DFT results

Al2 As1 Sb1 (R3m), (11-20) slab, 6.3 Å thick film by PBEsol => E_surf 0.70 J/m2